Simulation summary

compound & system & theory & remark & result \\
\hline
the aqueous oxidation of the Ge-Ge bond of GeH2(GeH3)-GeH3 (a cluster model of germanium) by HO2⁻ & 3 further explicit waters, etchant at 1 mol/L, one-step oxidation & ωB97M-V/C-PCM//B3LYP-D4 & this method missed its lab check; probably too high, as this functional overestimates saddles with a long O-O bond; ωB97M-V's barriers for Ge and SiGe are far above those from measured etch rates & Gibbs energy barrier at 25 °C (largest rise from the reactants or any minimum reached first) 113.5 kJ/mol; log10 of the Eyring rate per bond in s⁻¹ (25 °C, 1 mol/L of etchant) -7.1 \\
Ge–H bond scission by OH⁻(aq) in the GeH(GeH3)F-H cluster model of germanium & with 3 extra explicit water molecules and 1 M etchant, via an associative route & r²SCAN-D4/SMD//B3LYP-D4 & this method missed its lab check; rough, as its top isn't a saddle; ωB97M-V's barriers for Ge and SiGe are far above those from measured etch rates & Gibbs energy barrier at 25 °C (largest rise from the reactants or any minimum reached first) 89.9 kJ/mol; log10 of the Eyring rate per bond in s⁻¹ (25 °C, 1 mol/L of etchant) -3.0 \\
the aqueous cleavage of the Si-N bond of SiH(OH)2-NHSiH3 (a cluster model of silicon nitride) by water & 3 further explicit waters, in pure water, direct path with no adduct & ωB97M-V/C-PCM//B3LYP-D4 & this method missed its lab check; ωB97M-V's Si-N barriers are far below those from measured etch rates & Gibbs energy barrier at 25 °C (largest rise from the reactants or any minimum reached first) 89.9 kJ/mol; log10 of the Eyring rate per bond in s⁻¹ (25 °C, in pure water) -3.0 \\
cleavage of the Ta–O bond by HF in water for the TaO(OH)2-OTaO(OH)2 cluster model of Ta2O5 & microsolvated by 3 extra waters, 1 mol/L etchant, metal binds the entering ligand first & r²SCAN-D4/SMD//B3LYP-D4 & this method missed its lab check; the metal has fewer neighbors than in many solids, so may react far more easily than its film; the metal may hold too few waters; ωB97M-V's barriers on metals are below measured ones; forms with a further bridge, which can be much lower, were left out & Gibbs energy barrier at 25 °C (largest rise from the reactants or any minimum reached first) 92.4 kJ/mol; log10 of the Eyring rate per bond in s⁻¹ (25 °C, 1 mol/L of etchant) -3.4 \\
the aqueous cleavage of the Si-O bond of Si(OH)3-OSi(OH)3 (a cluster model of SiO2) by water & 4 further explicit waters, in pure water, associative path & ωB97M-V/SMD//B3LYP-D4 & this method missed its lab check & Gibbs energy barrier at 25 °C (largest rise from the reactants or any minimum reached first) 78.0 kJ/mol; log10 of the Eyring rate per bond in s⁻¹ (25 °C, in pure water) -0.9 \\
Ge(OSiH3)3-SiH3 + HF2⁻(aq) (Ge–Si cleavage, cluster model of SiGe under native oxide) & 3 extra explicit H2O, [etchant] = 1 M, associative alternative to the lowest pathway found & PBE0-D3(BJ)/SMD//B3LYP-D4 & this method missed its lab check; ωB97M-V's barriers for Ge and SiGe are far above those from measured etch rates & Gibbs energy barrier at 25 °C (largest rise from the reactants or any minimum reached first) 173.7 kJ/mol \\
cleavage of the In–P bond by HF in water for the InCl2(H2O)-PH2 cluster model of InP & microsolvated by 3 extra waters, 1 mol/L etchant, metal binds the entering ligand first & LC-ωPBE-D3(BJ)/SMD//B3LYP-D4 & this method missed its lab check; the metal has fewer neighbors than in many solids, so may react far more easily than its film; the metal may hold too few waters; ωB97M-V's barriers on metals are below measured ones & Gibbs energy barrier at 25 °C (largest rise from the reactants or any minimum reached first) 49.5 kJ/mol; log10 of the Eyring rate per bond in s⁻¹ (25 °C, 1 mol/L of etchant) 4.1 \\
the aqueous cleavage of the Si-O bond of Si(OH)2-O in the ring Si(OH)2O(Si(OH)2O)2 (a cluster model of strained SiO2) by water (helped by H3PO4) & 3 further explicit waters, etchant at 1 mol/L, associative path & ωB97M-V/SMD//B3LYP-D4 & this method missed its lab check & Gibbs energy barrier at 25 °C (largest rise from the reactants or any minimum reached first) 72.2 kJ/mol; log10 of the Eyring rate per bond in s⁻¹ (25 °C, 1 mol/L of etchant) 0.1; log10 of the second-order Eyring rate constant per bond in L mol⁻¹ s⁻¹ (25 °C, dilute limit) 0.1 \\
aqueous oxidation of the Si-H bond of Si(SiH3)(NH2)(OH)-H (a cluster model of silicon with nitrogen) by HO2⁻ & 3 extra explicit H2O, [etchant] = 1 M, multistep oxidation, not the lowest path found & r²SCAN-D4/SMD//B3LYP-D4 & this method missed its lab check; rough, as a constrained structure stands in for a saddle & Gibbs energy barrier at 25 °C (largest rise from the reactants or any minimum reached first) 61.0 kJ/mol \\
wet-etch step in which aqueous F⁻ breaks the Si-N bond of the SiCN cluster model Si(CH3)(OH)2-NHSiH3 & with 3 extra explicit water molecules and 1 M etchant, via an associative route & PBE0-D3(BJ)/SMD//B3LYP-D4 & this method missed its lab check; ωB97M-V's Si-N barriers are far below those from measured etch rates & Gibbs energy barrier at 25 °C (largest rise from the reactants or any minimum reached first) 74.8 kJ/mol; log10 of the Eyring rate per bond in s⁻¹ (25 °C, 1 mol/L of etchant) -0.3 \\
cleavage of the Al–N bond by H2SO4 in water for the Al(OH)2(H2O)-NHAl(OH)2(H2O) cluster model of AlN & with 3 extra waters treated explicitly, 1 mol L⁻¹ preassembled etchant, metal first coordinates the incoming group & ωB97M-V/SMD//B3LYP-D4 & this method missed its lab check; the metal has fewer neighbors than in many solids, so may react far more easily than its film; the metal may hold too few waters; ωB97M-V's barriers on metals are below measured ones; forms with a further bridge, which can be much lower, were left out & Gibbs energy barrier at 25 °C (largest rise from the reactants or any minimum reached first) 90.5 kJ/mol; log10 of the Eyring rate per bond in s⁻¹ (25 °C, 1 mol/L of preassociated etchant) -3.1 \\
Si–O bond-breaking step in the wet etching of SiO2 (modeled by the Si(OH)3-OSi(OH)3 cluster) by aqueous HF with acetic acid & associative alternative to the most favorable pathway found, 1 M etchant as a preformed complex, 3 added explicit waters & ωB97M-V/SMD//B3LYP-D4 & this method missed its lab check & Gibbs energy barrier at 25 °C (largest rise from the reactants or any minimum reached first) 48.8 kJ/mol \\
aqueous Al(OH)F(H2O)-OAl(OH)2(H2O) + OH⁻ reaction (Al–O cleavage, Al2O3 cluster model) & microsolvated by 3 additional H2O, c(etchant) = 1 mol/L, bond hydrolysis & ωB97M-V/C-PCM//B3LYP-D4 & this method missed its lab check; the metal has fewer neighbors than in many solids, so may react far more easily than its film; the metal may hold too few waters; ωB97M-V's barriers on metals are below measured ones; forms with a further bridge, which can be much lower, were left out & Gibbs energy barrier at 25 °C (largest rise from the reactants or any minimum reached first) 29.1 kJ/mol; log10 of the Eyring rate per bond in s⁻¹ (25 °C, 1 mol/L of etchant) 7.7 \\
Si–Cl cleavage of Si(OH)3-Cl by F⁻ (in water) & 3 additional explicit waters, etchant concentration 1 mol/L, direct mechanism with no adduct formation, alternative to the lowest-energy path located & DLPNO-CCSD(T)/CBS//B3LYP-D4 plus ωB97M-V/SMD solvation & this method missed its lab check & Gibbs energy barrier at 25 °C (largest rise from the reactants or any minimum reached first) 33.9 kJ/mol \\
cleavage of the Si–Sn bond by HF in water for the SiH2(OH)-SnH3 cluster model of SiGeSn & 3 additional explicit waters, etchant concentration 1 mol/L, direct mechanism with no adduct formation, alternative to the lowest-energy path located & ωB97M-V/C-PCM//B3LYP-D4 & this method missed its lab check & Gibbs energy barrier at 25 °C (largest rise from the reactants or any minimum reached first) 64.8 kJ/mol \\
aqueous cleavage of the Si-N bond of SiF3-NHSiH3 (a cluster model of silicon nitride) by NH2OH (by its O) & 3 extra explicit H2O, [etchant] = 1 M, associative alternative to the lowest pathway found & LC-ωPBE-D3(BJ)/SMD//B3LYP-D4 & this method missed its lab check; rough, as a constrained structure stands in for a saddle; ωB97M-V's Si-N barriers are far below those from measured etch rates & Gibbs energy barrier at 25 °C (largest rise from the reactants or any minimum reached first) 45.0 kJ/mol \\
breaking of the Si–N bond by two molecules of aqueous HF in a Si(NH2)3-NH2 cluster representing silicon nitride & associative mechanism, 3 additional explicit waters, preformed etchant complex at 1 mol/L & ωB97M-V/C-PCM//B3LYP-D4 & this method missed its lab check; ωB97M-V's Si-N barriers are far below those from measured etch rates & Gibbs energy barrier at 25 °C (largest rise from the reactants or any minimum reached first) 32.2 kJ/mol; log10 of the Eyring rate per bond in s⁻¹ (25 °C, 1 mol/L of preassociated etchant) 7.2 \\
aqueous cleavage of the Si-N bond of Si(NH2)-NH at a corner of the cage Si4(NH)6, whose other corners bear H (a cluster model of silicon nitride) by acid hydrolysis with H3O⁺ & with 3 extra explicit water molecules and 1 M etchant, via an associative route & PBE0-D3(BJ)/SMD//B3LYP-D4 & this method missed its lab check; ωB97M-V's Si-N barriers are far below those from measured etch rates & Gibbs energy barrier at 25 °C (largest rise from the reactants or any minimum reached first) 23.8 kJ/mol; log10 of the Eyring rate per bond in s⁻¹ (25 °C, 1 mol/L of etchant) 8.6 \\
the aqueous cleavage of the Si-Si bond of SiH(OSiH3)2-SiH3 (a cluster model of silicon's native oxide) by F⁻ & 3 further explicit waters, etchant at 1 mol/L, associative path & r²SCAN-D4/SMD//B3LYP-D4 & this method missed its lab check; B3LYP-D4 and ωB97M-V disagree, so the saddle may be misplaced & Gibbs energy barrier at 25 °C (largest rise from the reactants or any minimum reached first) 55.6 kJ/mol; log10 of the Eyring rate per bond in s⁻¹ (25 °C, 1 mol/L of etchant) 3.0 \\
wet-etch step in which aqueous OH⁻ breaks the Si-O bond of SiH(OH)2-OSiH3 (a cluster representing HSQ) & with 3 extra explicit water molecules and 1 M etchant, via an associative route & LC-ωPBE-D3(BJ)/SMD//B3LYP-D4 & this method missed its lab check & Gibbs energy barrier at 25 °C (largest rise from the reactants or any minimum reached first) 54.3 kJ/mol; log10 of the Eyring rate per bond in s⁻¹ (25 °C, 1 mol/L of etchant) 3.3 \\
Ti–N bond scission by HF(aq) in the Ti(OH)3-NHTi(OH)3 cluster model of an oxidized Ti nitride surface & microsolvated by 3 extra waters, 1 mol/L etchant, metal binds the entering ligand first & ωB97M-V/SMD//B3LYP-D4 & this method missed its lab check; the metal has fewer neighbors than in many solids, so may react far more easily than its film; the metal may hold too few waters; ωB97M-V's barriers on metals are below measured ones; forms with a further bridge, which can be much lower, were left out & Gibbs energy barrier at 25 °C (largest rise from the reactants or any minimum reached first) 22.3 kJ/mol; log10 of the Eyring rate per bond in s⁻¹ (25 °C, 1 mol/L of etchant) 8.9 \\
aqueous cleavage of the Si-O bond of SiH(OH)2-OSiH3 (a cluster model of hydrogen silsesquioxane) by water (helped by H3PO4) & with 3 extra explicit water molecules and 1 M etchant, via an associative route & LC-ωPBE-D3(BJ)/SMD//B3LYP-D4 & this method missed its lab check & Gibbs energy barrier at 25 °C (largest rise from the reactants or any minimum reached first) 78.3 kJ/mol; log10 of the Eyring rate per bond in s⁻¹ (25 °C, 1 mol/L of etchant) -0.9 \\
aqueous cleavage of the Si-B bond of Si(OH)3-BH3⁻ (a cluster model of boron-doped silicon) by HF2⁻ & with 3 extra water molecules treated explicitly, 1 mol L⁻¹ etchant, direct pathway involving no adduct & ωB97M-V/SMD//B3LYP-D4 & this method missed its lab check; continuum solvation is poor at so high a charge & Gibbs energy barrier at 25 °C (largest rise from the reactants or any minimum reached first) 106.3 kJ/mol; log10 of the Eyring rate per bond in s⁻¹ (25 °C, 1 mol/L of etchant) -5.8; log10 of the second-order Eyring rate constant per bond in L mol⁻¹ s⁻¹ (25 °C, dilute limit) -5.8 \\
aqueous cleavage of the Si-O bond of Si(OSiH3)2(CH3)-OSiH3 (a cluster model of a low-k organosilicate) by water (helped by NH4⁺) & with 3 extra explicit water molecules and 1 M etchant, via an associative route & r²SCAN-D4/SMD//B3LYP-D4 & this method missed its lab check & Gibbs energy barrier at 25 °C (largest rise from the reactants or any minimum reached first) 104.5 kJ/mol; log10 of the Eyring rate per bond in s⁻¹ (25 °C, 1 mol/L of etchant) -5.5 \\